Within DFT-HSE06, Na₅CuSbAs (space group R3m, rhombohedral) is found to have a lowest zone-center optical phonon frequency (negative if imaginary) of 44.24 cm^-1.